Cu4Zn8Sn in I4/mmm
functional: r2SCAN meta-GGA
theoretical Eg^SOC: 0.00 eV

NbNiAuZn in P4mm
functional: r2SCAN meta-GGA
theoretical Eg^SOC: 0.00 eV

TlSrMn₂Br₈ in P3̄
functional: r2SCAN+U+rVV10
theoretical Eg^SOC: 0.00 eV

Sr₆AgAu₂N in P2₁/c
functional: r2SCAN meta-GGA
theoretical Eg^SOC: 0.00 eV

Pd5Cu4Au4 in I4/m
functional: r2SCAN meta-GGA
theoretical Eg^SOC: 0.00 eV

Bi₃O₃S in R3̄
functional: HSE06 hybrid DFT
theoretical Eg^SOC: 0.00 eV

Sc₆Ir₅Pd in Cmmm
functional: r2SCAN meta-GGA
theoretical Eg^SOC: 0.00 eV

La₄PtAgAu₂ in R3̄m
functional: r2SCAN meta-GGA
theoretical Eg^SOC: 0.00 eV

Co₃Te₄ in Fd3̄m
functional: r2SCAN meta-GGA
theoretical Eg^SOC: 0.00 eV

Hf₂Zr₃P₂Te₄ in R3̄m
functional: HSE06 hybrid DFT
theoretical Eg^SOC: 0.00 eV

Ba₂SrOsO₆ in I4/m
functional: r2SCAN meta-GGA
theoretical Eg^SOC: 0.00 eV

Y₂Ni₂Ir₂P₃ in I4̄m2
functional: r2SCAN meta-GGA
theoretical Eg^SOC: 0.00 eV

Ta₂Ir₃B₅ in Imm2
functional: r2SCAN meta-GGA
theoretical Eg^SOC: 0.00 eV

CaHfZnSb₃ in P2₁/m
functional: r2SCAN+rVV10
theoretical Eg^SOC: 0.00 eV

EuPt4B in P6/mmm
functional: r2SCAN meta-GGA
theoretical Eg^SOC: 0.00 eV

Y₂ZrIr₄Ge₃ in P4̄m2
functional: r2SCAN meta-GGA
theoretical Eg^SOC: 0.00 eV

MnPdSb6 in C2/m
functional: r2SCAN+rVV10
theoretical Eg^SOC: 0.00 eV

PdPt₅Se₁₂ in C2/m
functional: r2SCAN+rVV10
theoretical Eg^SOC: 0.00 eV

Sr₃Pt₄Al₄ in I4̄3m
functional: r2SCAN meta-GGA
theoretical Eg^SOC: 0.00 eV

SrScAu₂Ga₂ in P3̄m1
functional: r2SCAN meta-GGA
theoretical Eg^SOC: 0.00 eV

LaAc₃Al₄O₁₂ in R3̄m
functional: HSE06 hybrid DFT
theoretical Eg^SOC: 5.20 eV

NiIrCu₁₄ in Amm2
functional: r2SCAN meta-GGA
theoretical Eg^SOC: 0.00 eV

Sr₂PtGeN in P2₁/m
functional: HSE06 hybrid DFT
theoretical Eg^SOC: 0.00 eV

VIr₅Ga₄ in P4/mmm
functional: r2SCAN meta-GGA
theoretical Eg^SOC: 0.00 eV

Ca8Mg2Sn in Immm
functional: r2SCAN meta-GGA
theoretical Eg^SOC: 0.00 eV

YNi₆Sn₆ in Immm
functional: r2SCAN meta-GGA
theoretical Eg^SOC: 0.00 eV

ZrPtZn in Cmcm
functional: r2SCAN meta-GGA
theoretical Eg^SOC: 0.00 eV

Ca₂IrPd₃Si₄ in P4̄m2
functional: r2SCAN meta-GGA
theoretical Eg^SOC: 0.00 eV

BaAu₂AlSe₄ in I222
functional: r2SCAN+rVV10
theoretical Eg^SOC: 0.00 eV

FePd₉Sb₂ in P4/mmm
functional: r2SCAN meta-GGA
theoretical Eg^SOC: 0.00 eV

LaY₂Ir₉ in R3̄m
functional: r2SCAN meta-GGA
theoretical Eg^SOC: 0.00 eV

LaRh₅Sb₂ in Immm
functional: r2SCAN meta-GGA
theoretical Eg^SOC: 0.00 eV